Simulation summary

Within rev-vdW-DF2, Al(Me-amd)Cl adsorbed on Al/Ir-terminated IrAl(110) (Me-amd: N,N'-dimethylacetamidinate) is found to have a minimum adsorbate–surface Al–Ir distance of 2.46 Å, a shortest bond between an Al atom of the adsorbate and an Al atom of the surface of 2.69 Å, a minimum adsorbate–surface N–Ir distance of 2.17 Å, a minimum adsorbate–surface N–Al distance of 2.06 Å, a longest intra-adsorbate C-N bond length of 1.50 Å and a d(C–C) in the adsorbate of 1.51 Å.